First-principles data

| crystal | symmetry | functional | net moment [μB per atom] |
|---|---|---|---|
| Na3Si3N5 | P2_1 | HSE06 | 0.0 |
| Ti4SiAs3 | P-6m2 | r²SCAN | 0.0 |
| Pb3O2 | P4/nmm | r2SCAN+rVV10 | 0.0 |
| La2PdS5 | P2_1/c | r2SCAN+rVV10 | 0.0 |